crystal; space group; functional; result
LaNi₆Ge₄; P-6m2, hexagonal; r2SCAN; "imaginary part of the interband dielectric function at 0.5 eV 78; imaginary part of the interband dielectric function at 0.75 eV 42; imaginary part of the interband dielectric function at 1 eV 27; imaginary part of the interband dielectric function at 1.25 eV 21; imaginary part of the interband dielectric function at 1.5 eV 21; imaginary part of the interband dielectric function at 2 eV 18"
Fr₂NaAmI₆; Fm-3m, cubic; r²SCAN+rVV10; "DOS effective mass m_d* of the conduction band 1.7 m0; effective conduction band density of states (300 K) 5.4e+19 cm⁻³; ΔE to next CB (same spin) 3.24 eV; separation between the spin-up and spin-down conduction band minima 2.84 eV; hole effective mass 2.1 m0; m*_DOS,h 3.5 m0"
YMg₉Pd₂; I4₁/amd, tetragonal; r2SCAN; "absorption cross section per unit volume of a small sphere in water from 400 to 700 nm 20 μm²/μm³; absorption cross section per unit volume of a small sphere in water from 700 to 1350 nm 3.4 μm²/μm³"
La6GaSn2; P-62m; r2SCAN; "local magnetic moment on Ga -0.11 Bohr magnetons; local magnetic moment on Sn -0.07 Bohr magnetons"
La₂Au₃; Cmcm, orthorhombic; r2SCAN; "rigidity modulus 12.6 GPa; elastic modulus 35.8 GPa; Poisson's ratio σ 0.42; ρ_calc 11.1 g/cm³; bulk modulus 68.3 GPa; elastic anisotropy (universal index) 2.6"
CrReO4; C2/m; r²SCAN+U; "bulk/shear modulus ratio 2.07; speed of sound (longitudinal) 7.07 km s⁻¹; speed of sound (transverse waves) 3.83 km s⁻¹; average sound speed v_avg 4.28 km s⁻¹; Debye temperature θ_D 586 K; theoretical minimum κ_L 1.7 W/(m K)"
Y₄CuTe₂Se; P2/m, monoclinic; r²SCAN+rVV10; "C11 114 GPa; C12 36.8 GPa; C13 49.3 GPa; C22 116 GPa; C23 51.5 GPa; C33 102 GPa"
CaAu₂InGa; P4/nmm, tetragonal; r2SCAN; "⟨q_Bader⟩(Ca) 1.46 e; ⟨q_Bader⟩(Au) -1.08 e; ⟨q_Bader⟩(In) 0.35 e; ⟨q_Bader⟩(Ga) 0.36 e"
Y₂Ni₂Pt₅Cu; P4/mbm, tetragonal; r2SCAN; "Y 4d electron count per atom (filled states) 2.1; occupied Y 4d band center relative to the Fermi level -3.37 eV; Ni 3d electron count per atom (filled states) 8.8; occupied Ni 3d band center relative to the Fermi level -1.91 eV; Pt 5d electron count per atom (filled states) 9.0; occupied Pt 5d band center relative to the Fermi level -3.44 eV"
NaPtF₅; C2/c, monoclinic; r2SCAN; "avg. Bader vol. (Na) 8.3 Å3; avg. Bader vol. (Pt) 12.6 Å3; avg. Bader vol. (F) 15.9 Å3"
LaMgAg2In2; P-3m1; r2SCAN; "size of the Mg NMR quadrupolar coupling C_Q 1.13 MHz; highest ν_NQR(Mg) 0.340 MHz; EFG V_zz (Ag) 3.11 ×10²¹ V/m²; quadrupole asymmetry parameter for silver 0.00; EFG V_zz (In) 6.80 ×10²¹ V/m²; quadrupole asymmetry parameter for indium 0.00"
V₄SiC₂S; P-6m2, hexagonal; r2SCAN; ρλ along the worst axis 15.4 ×10⁻¹⁶ Ω m²
Zr₃Ti₂Cu₃; Immm, orthorhombic; r2SCAN; "rigidity modulus 33.7 GPa; elastic modulus 92.5 GPa; Poisson's ratio σ 0.37; ρ_calc 6.71 g/cm³; bulk modulus 118 GPa; elastic anisotropy (universal index) 0.71"
Re2O4Cl5; P-1; HSE06; computed bandgap energy 2.27 eV
Rb₂Sc₂ZrTe₆; C2/m, monoclinic; r²SCAN+rVV10; "DOS effective mass m_d* of the conduction band 2.1 m0; effective conduction band density of states (300 K) 7.5e+19 cm⁻³; energy offset of the second conduction band from the first 0.12 eV; hole effective mass 0.36 m0; m*_DOS,h 0.99 m0; N_V (300 K) 2.5e+19 cm⁻³"
tetragonal SrZrO3; I4/mcm; r²SCAN with spin–orbit coupling; "hole-band spin splitting 0.00 meV; valence-band spin-splitting strength α_v 0.00 eV Å; spin-splitting energy ΔE (CB) 0.00 meV; spin-splitting parameter α of the conduction band 0.00 eV Å"